According to PBEsol, a chlorine-for-phosphorus substitution in skutterudite YRu4P12 (1 of 24 replaced) has a mean density of states in a window of roughly ±0.4 eV centred on EF of 0.120 states/eV per atom.
At the r2SCAN level, a neutral palladium-on-magnesium antisite defect in Mg2TiPd9 (P4/mmm, No. 123) (supercell of 48 atoms) shows a mean density of states in a window of roughly ±0.4 eV centred on EF of 0.790 states/eV per atom.
According to LDA, SrHfIr2Al (I-4m2, No. 119) has a mean density of states in a window of roughly ±0.4 eV centred on EF of 0.505 states/eV per atom.
According to PBEsol, a nickel-for-palladium substitution (12-fold site) in YPd5Si (P4/mmm, No. 123) (1 of 20 replaced) has a mean density of states in a window of roughly ±0.4 eV centred on EF of 0.198 states/eV per atom.
At the r2SCAN level, a strontium-for-lanthanum substitution in LaPdGa5 (P4/mmm, No. 123) (1 of 4 replaced) shows a mean density of states in a window of roughly ±0.4 eV centred on EF of 0.380 states/eV per atom.
At the optB88-vdW level, an iodine-for-selenium substitution (site 1 of 8) in ordered TaW0.5Mo0.5Se4 (P3m1, No. 156) (1 of 24 replaced) shows a mean density of states in a window of roughly ±0.4 eV centred on EF of 0.340 states/eV per atom.
At the r2SCAN level, a nickel-for-palladium substitution in Sc4Pd2AuIn (R-3m, No. 166) (1 of 8 replaced) shows a mean density of states in a window of roughly ±0.4 eV centred on EF of 0.693 states/eV per atom.
At the HSEsol level, a neutral silver monovacancy (site 1 of 5) in Ag14InSn (P4/mmm, No. 123) (supercell of 32 atoms) shows a mean density of states in a window of roughly ±0.4 eV centred on EF of 0.260 states/eV per atom.
According to HSE06, a zirconium-for-yttrium substitution (next to 2 C and 1 N) in Y8C3NSe4 (R-3m, No. 166) (12.5% Zr doping) has a mean density of states in a window of roughly ±0.4 eV centred on EF of 0.222 states/eV per atom.
According to r2SCAN, Ti substituting for Y (15-fold site) in Y5Si3 (P63/mcm) (1 in 20) has a mean density of states in a window of roughly ±0.4 eV centred on EF of 0.600 states/eV per atom.
According to HSE06, a neutral titanium-on-niobium antisite defect (site 2 of 3) in Nb2TiC3 (C2/m, No. 12) (supercell of 36 atoms) has a mean density of states in a window of roughly ±0.4 eV centred on EF of 0.267 states/eV per atom.
According to HSE12s, a neutral Bi vacancy in Ag2In3Bi (Fmm2) (36-atom cell) has a mean density of states in a window of roughly ±0.4 eV centred on EF of 0.360 states/eV per atom.
According to rMS-RPBEl, Y3Se2 (R-3m) has a mean density of states in a window of roughly ±0.4 eV centred on EF of 0.753 states/eV per atom.
According to PBEsol, an yttrium-for-lanthanum substitution in La2Ru2CGe2 (C2/m, No. 12) (1 of 8 replaced) has a mean density of states in a window of roughly ±0.4 eV centred on EF of 0.506 states/eV per atom.
At the r2SCAN level, Pd2InO4 (I41/a, No. 88) shows a mean density of states in a window of roughly ±0.4 eV centred on EF of 0.306 states/eV per atom.
At the PBEsol level, an oxygen-for-nitrogen substitution in Zr3GeN (Cmcm, No. 63) (1 of 6 replaced) shows a mean density of states in a window of roughly ±0.4 eV centred on EF of 0.456 states/eV per atom.